DFT results

Crystal	Space group	Theory	Modulus of rigidity [GPa]	Young modulus [GPa]
LuB3	Pmma	DFT (r2SCAN)	169	389
Zr13Be4B22	P-6	DFT (r2SCAN)	218	493
Cr5B6	Cmmm	DFT (PBEsol)	229	554
Sc2NbWC3H	R3m	DFT (r2SCAN)	94	246
antiperovskite Mg3PN	-	DFT (r2SCAN)	86	200
HfTi3Fe4Sb4	P-43m	DFT (r2SCAN)	67	167
Sc3Bi	Pm-3m	r2SCAN+rVV10	27	72
Zr2BeB3	P6/mmm	DFT (r2SCAN)	204	460
W4Mn3Fe5	P-6m2	DFT (r2SCAN)	114	289
Ta4NiP	P4/mcc	DFT (r2SCAN)	123	314
Nb2CS MAX phase	P63/mmc	DFT (r2SCAN)	99	254
Be5Zn7P8	P-4m2	DFT (r2SCAN)	48	120
Na4AlSi7ON11	P31	DFT (r2SCAN)	116	289
ErTaIr6	P4/mmm	DFT (r2SCAN)	161	406
HfTa3Ni3Al5	Cm	DFT (r2SCAN)	113	280
ZrCuSn	P63mc	r2SCAN+rVV10	70	174
Ca2Pt5Be4	Fmmm	DFT (r2SCAN)	62	159
YSc2B6	P6/mmm	DFT (r2SCAN)	187	420
TaVCr	Cmcm	DFT (PBEsol)	91	241
Nb2CoB2	P4/mbm	DFT (r2SCAN)	174	425
Ta3Ru	P4/mmm	DFT (r2SCAN)	103	271
YAl	Pm-3m	DFT (r2SCAN)	38	96
BiScHf2O8	P2	DFT (PBEsol)	66	173
HfZr4Ta2Nb3Al30	I4mm	DFT (r2SCAN)	102	240
PdAlO2	R-3m	DFT (r2SCAN)	103	265